First-principles data

An Al dopant on a Si site adjacent to an interstitial H atom in α-quartz O₂Si (charge +1, spin 1/2, about C1 symmetry, nucleus: O with 1 Si at 1.61 Å and 1 Al at 1.69 Å, 2.65 Å from the atom with the most spin) was studied in PBEsol on HSE06 geometries (remark: HSE06, which gave the structure, may spread the hole too far), where its isotropic ¹⁷O hyperfine coupling a equals -6.09 MHz, its axial ¹⁷O hyperfine coupling b (A∥ = a + 2b) equals -31.2 MHz, its quadrupole coupling eQVzz/h of ¹⁷O equals 4.15 MHz and its net spin on the atom (in its Voronoi cell) equals 0.202 electrons.